DFT results

At the r²SCAN level, a (151) slab of tantalum tungsten molybdenum boride (Ta5W2Mo2B2) (space group Cmmm, orthorhombic) shows a γ_surf of 3.41 J/m².
According to PBEsol, tantalum nickel carbide (Ta4NiC4) (space group I4/m, tetragonal) has a G of 122 GPa and a Young modulus of 313 GPa.
At the r²SCAN level, molybdenum boride (Mo2B) (space group I4/m, tetragonal) shows a magnetization M of 0.00 μB per atom.
According to r²SCAN, Cr2Co4Ga7 (space group R-3m) (remark: the magnetic order is undecided) has a magnetization M of 0.00 μB per atom.
At the r²SCAN level, palladium platinum gallium iodide (Pd3Pt2GaI2) (space group I-4m2, tetragonal) shows a mass density of 10.22 g/cm^3, an E_compound − E_competing phases of 96 meV per atom, an atomization energy per atom of 3.89 eV atom⁻¹ and an electronic density of states at the Fermi level N(E_F) of 0.39 per eV per atom.
According to r²SCAN, Li2Ca3NiO6 (space group C2/m) has a G of 59 GPa and a Young modulus of 149 GPa.
At the r²SCAN level, CaMg(TeO3)2 (space group Pnma) shows a mass density of 4.82 g/cm^3 and an atomization energy per atom of 4.50 eV atom⁻¹.
At the r²SCAN level, S3SbSc4 (space group P63/mmc, hexagonal) shows an E_f of -1.84 eV atom⁻¹.
At the Boltzmann equation in PET-MAD, on a structure that the potential relaxed and DFT didn't level, copper magnesium fluoride (CuMgF4) (space group C2/m, monoclinic) (temperature: 300) shows a mean lattice thermal conductivity κ_L at 300 K (BTE, machine learning potential) of 8.63 W/m·K, a κ_L along the highest-κ_L direction (BTE, MLIP, 300 K) of 11.58 W/m·K, a smallest principal value of the MLIP-based BTE lattice thermal conductivity tensor at 300 K of 5.62 W/m·K, a highest-to-lowest directional ratio of lattice thermal conductivity κ_l at 300 K obtained by solving the BTE with a machine learning potential (MLP) of 2.06, an average lattice thermal conductivity without isotope scattering at 300 K from the Boltzmann transport equation with a machine-learned interatomic potential of 8.68 W/m·K and an average phonon linewidth-to-frequency ratio at 300 K from the Boltzmann transport equation with a machine-learned interatomic potential of 2.17 %.
According to r²SCAN, Mg2HgCd (space group Fm-3m) has an E_f of -0.16 eV atom⁻¹.
At the r²SCAN level, ordered Ta0.5Nb0.5MoCN (space group P3m1, trigonal) shows a compression modulus of 349 GPa.
At the r²SCAN level, Mg2InGa4 intermetallic (space group Imm2, orthorhombic) shows a G of 30 GPa and a Young modulus of 77 GPa.